Within RPBE, tetragonal Al3Zr (I4/mmm) (tetragonal D0₂₃ phase, Pearson symbol tI16) (remark: not checked against measurements) is found to have an E_f(Schottky) per formula unit, defects at infinite separation of 5.59 eV, an antisite pair formation energy (non-interacting defects) of 3.27 eV, an Al Frenkel pair formation energy for well-separated defects of 3.59 eV and a Zr Frenkel pair formation energy for well-separated defects of 5.00 eV.
Within r²SCAN, cubic OsSi (Pm-3m) (remark: not checked against measurements; uses lower magnetic states in which it wasn't relaxed) is found to have an E_f(Schottky) per formula unit, defects at infinite separation of 1.78 eV, an antisite pair formation energy (non-interacting defects) of 7.36 eV, an Os Frenkel pair formation energy for well-separated defects of 9.84 eV and a Si Frenkel pair formation energy for well-separated defects of 7.68 eV.
Within GGA-PBEsol, cubic CoSi2 (Fm-3m) (remark: not checked against measurements) is found to have an E_f(Schottky) per formula unit, defects at infinite separation of 5.74 eV, an antisite pair formation energy (non-interacting defects) of 3.20 eV, a Co Frenkel pair formation energy for well-separated defects of 1.31 eV and a Si Frenkel pair formation energy for well-separated defects of 4.68 eV.
cubic Al3Lu (Pm-3m) was studied in GGA-PBEsol (remark: not checked against measurements), where its E_f(Schottky) per formula unit, defects at infinite separation equals 5.45 eV, its antisite pair formation energy (non-interacting defects) equals 3.66 eV, its Al Frenkel pair formation energy for well-separated defects equals 3.49 eV and its Lu Frenkel pair formation energy for well-separated defects equals 5.16 eV.
Within GGA-PBEsol, hexagonal Al5W (P6322) (remark: not checked against measurements) is found to have an E_f(Schottky) per formula unit, defects at infinite separation of 9.27 eV, an antisite pair formation energy (non-interacting defects) of 3.01 eV and an Al Frenkel pair formation energy for well-separated defects of 5.93 eV.
trigonal Ni2Al3 (P-3m1) was studied in GGA-PBEsol (remark: not checked against measurements), where its E_f(Schottky) per formula unit, defects at infinite separation equals 10.38 eV, its antisite pair formation energy (non-interacting defects) equals 3.02 eV, its Ni Frenkel pair formation energy for well-separated defects equals 1.24 eV and its Al Frenkel pair formation energy for well-separated defects equals 3.51 eV.
trigonal Cu2Al3 (P-3m1) was studied in r²SCAN (remark: not checked against measurements), where its E_f(Schottky) per formula unit, defects at infinite separation equals 2.01 eV, its antisite pair formation energy (non-interacting defects) equals 1.73 eV, its Cu Frenkel pair formation energy for well-separated defects equals 0.69 eV and its Al Frenkel pair formation energy for well-separated defects equals 1.95 eV.
tetragonal Al3V (I4/mmm) (tetragonal D0_22-ordered, space group I4/mmm (No. 139)) was studied in r²SCAN (remark: not checked against measurements; uses lower magnetic states in which it wasn't relaxed), where its E_f(Schottky) per formula unit, defects at infinite separation equals 7.24 eV, its antisite pair formation energy (non-interacting defects) equals 3.45 eV, its Al Frenkel pair formation energy for well-separated defects equals 7.09 eV and its V Frenkel pair formation energy for well-separated defects equals 6.65 eV.
Within GGA-PBEsol, Al3Y (P63/mmc) (remark: not checked against measurements) is found to have an E_f(Schottky) per formula unit, defects at infinite separation of 6.70 eV, an antisite pair formation energy (non-interacting defects) of 4.10 eV, an Al Frenkel pair formation energy for well-separated defects of 4.88 eV and an Y Frenkel pair formation energy for well-separated defects of 6.53 eV.